Simulation summary

BEEF-vdW gives TiMo5NiPt [Pmm2] (remark: doubtful: it includes the strain energy of another functional's geometry) an E_form of -0.10 eV per atom.